Simulation summary

AlN(0001), with OH on three in four of the top Al atoms and H2O on the rest, after adsorbing 8.0 HF per nm² (1.00 nm² cell) was studied in r²SCAN+rVV10 (remark: a rebuilt layer, which a real surface needn't reach; the polar slab has an unscreened field; the starting surface has a lower form), where its mean Bader charge before the modification, lifted surface O bonded to 1 H of the added atoms equals -1.44 e and its average Bader charge after modification on lifted surface O bonded to 1 added H equals -1.27 e.

Within r²SCAN+rVV10, I-covered 4H-SiC(11-20) (bare starting surface, 1.9 I nm⁻²) (lateral cell area of 1.07 nm²) is found to have a mean net atomic charge (Bader) before modification, surface C that gains 1 added I neighbors of -2.78 e, a q_C from Bader analysis, averaged over surface C with 1 bonded added I, after modification of -2.18 e, a mean d(C–Si) of intact back bonds, pre-modification, surface C receiving 1 added I of 1.799 angstrom and a mean d(C–Si) of intact back bonds, post-modification, surface C with 1 added I of 1.896 angstrom.

Within r²SCAN+rVV10, the initially bare (1-102) surface of α-Al2O3 after O → 2 Br exchange at 6.6 O sites per nm² (lateral cell area of 1.22 nm²) (remark: a rebuilt layer, which a real surface needn't reach) is found to have a mean Bader charge before the modification, lifted surface Al bonded to 3 Br of the added atoms of 2.58 e, an average Bader charge after modification on lifted surface Al bonded to 3 added Br of 2.46 e, an initial mean length of the Al–O back bonds that survive modification, for surface Al that ends up lifted and bonded to 3 added Br of 1.938 angstrom and a mean interatomic distance r(Al–O) in the modified structure for intact back bonds of outward-displaced surface Al coordinated by 3 added Br of 1.821 angstrom.

Within r²SCAN+rVV10, a rearranged form of hydroxylated tetragonal SrTiO3(001), SrO-ended, with OH that bridge two Sr and lattice OH, after adsorbing 0.8 HF per nm² (1.21 nm² cell) (remark: a rebuilt layer, which a real surface needn't reach) is found to have a mean net atomic charge (Bader) before modification, surface Sr that gains 1 added F neighbors of 1.63 e, a q_Sr from Bader analysis, averaged over surface Sr with 1 bonded added F, after modification of 1.65 e, a mean d(Sr–O) of intact back bonds, pre-modification, surface Sr receiving 1 added F of 2.606 angstrom and a mean d(Sr–O) of intact back bonds, post-modification, surface Sr with 1 added F of 2.647 angstrom.

asymmetric-dimer Si0.5Ge0.5(100)-p(2×2) dosed from the pristine state to 1.6 adsorbed O per nm² (lateral cell area of 1.23 nm²) was studied in r²SCAN+rVV10 (remark: a rebuilt layer, which a real surface needn't reach; one random arrangement of the alloy), where its mean net atomic charge (Bader) before modification, surface Si that gains 2 added O neighbors equals 0.06 e, its q_Si from Bader analysis, averaged over surface Si with 2 bonded added O, after modification equals 1.44 e, its average length of intact back bonds to Ge and Si before modification, for surface Si that bonds to 2 added O equals 2.426 angstrom and its average length of intact back bonds to Ge and Si after modification, for surface Si bonded to 2 added O equals 2.417 angstrom.

Within r²SCAN+rVV10, hydroxylated monoclinic ZrO2(001), with 7.5 bridging OH per nm², after adsorbing 7.5 HCl per nm² (1.07 nm² cell) (remark: a rebuilt layer, which a real surface needn't reach) is found to have a mean net atomic charge (Bader) before modification, surface Zr that gains 1 added Cl neighbors of 2.66 e, a q_Zr from Bader analysis, averaged over surface Zr with 1 bonded added Cl, after modification of 2.68 e, a mean d(Zr–O) of intact back bonds, pre-modification, surface Zr receiving 1 added Cl of 2.140 angstrom and a mean d(Zr–O) of intact back bonds, post-modification, surface Zr with 1 added Cl of 2.136 angstrom.

the clean p(2×2)-reconstructed Ge(100) surface with asymmetric (buckled) dimers after uptake of 9.4 S atoms/nm² (lateral cell area of 1.28 nm²) was studied in r²SCAN+rVV10 (remark: a rebuilt layer, which a real surface needn't reach), where its mean Bader charge before the modification, lifted surface Ge bonded to 3 S of the added atoms equals 0.03 e and its average Bader charge after modification on lifted surface Ge bonded to 3 added S equals 0.92 e.

Pd(100) + 13.2 Cl/nm² (adsorbed on the bare surface) (lateral cell area of 1.21 nm²) was studied in r²SCAN+rVV10 (remark: a rebuilt layer, which a real surface needn't reach; its electronic state is in doubt; r2SCAN+rVV10's magnetism here may be an artefact), where its mean net atomic charge (Bader) before modification, surface Pd that gains 1 added Cl neighbors equals 0.00 e, its q_Pd from Bader analysis, averaged over surface Pd with 1 bonded added Cl, after modification equals 0.12 e, its ⟨d(Pd–Pd)⟩ of the intact back bonds before modification for surface Pd bonded to 1 of the added Cl atoms equals 2.746 angstrom and its average backbond length to Pd after the modification for surface Pd bound to 1 of the added Cl (intact backbonds only) equals 2.762 angstrom.

Within r²SCAN+rVV10, W(110) + 14.2 N/nm² (adsorbed on the bare surface) (lateral cell area of 0.85 nm²) (remark: a rebuilt layer, which a real surface needn't reach) is found to have a mean Bader charge before the modification, lifted surface W bonded to 3 N of the added atoms of -0.07 e, an average Bader charge after modification on lifted surface W bonded to 3 added N of 1.54 e, a mean length before the modification step of the back bonds to tungsten that remain intact, at a lifted surface tungsten atom bonded to 3 of the added nitrogen atoms of 2.739 angstrom and a mean interatomic distance r(W–W) in the intact back bonds once the surface is modified, for a lifted surface W with 3 added N attached of 2.653 angstrom.

C54-TiSi2(001), restructured from the clean surface, after adsorbing 11.5 O per nm² (lateral cell area of 1.57 nm²) was studied in r²SCAN+rVV10 (remark: a rebuilt layer, which a real surface needn't reach; r2SCAN+rVV10's magnetism here may be an artefact), where its mean net atomic charge (Bader) before modification, surface Ti that gains 1 added O neighbors equals 1.28 e, its q_Ti from Bader analysis, averaged over surface Ti with 1 bonded added O, after modification equals 1.37 e, its average length of intact back bonds to Si and Ti before modification, for surface Ti that bonds to 1 added O equals 2.715 angstrom and its average length of intact back bonds to Si and Ti after modification, for surface Ti bonded to 1 added O equals 2.762 angstrom.

Within r²SCAN+rVV10, GaN(10-10) + 8.1 H/nm² (adsorbed on the bare surface) (lateral cell area of 0.99 nm²) is found to have a mean net atomic charge (Bader) before modification, surface Ga that gains 1 added H neighbors of 1.55 e, a q_Ga from Bader analysis, averaged over surface Ga with 1 bonded added H, after modification of 1.51 e, a mean d(Ga–N) of intact back bonds, pre-modification, surface Ga receiving 1 added H of 1.867 angstrom and a mean d(Ga–N) of intact back bonds, post-modification, surface Ga with 1 added H of 1.963 angstrom.

Within r²SCAN+rVV10, fluorinated h-La2O3(0001) with F, rearranged, in which 5.0 O/nm² have each become 2 F (lateral cell area of 1.20 nm²) is found to have a mean net atomic charge (Bader) before modification, surface La that gains 1 added F neighbors of 2.19 e, a q_La from Bader analysis, averaged over surface La with 1 bonded added F, after modification of 2.21 e, a ⟨d⟩ before modification (intact back bonds to F and O, surface La receiving 1 added F) of 2.446 angstrom and a mean interatomic distance along the retained back-bonds between surface La bound to 1 newly introduced F and its F and O neighbours, following modification of 2.438 angstrom.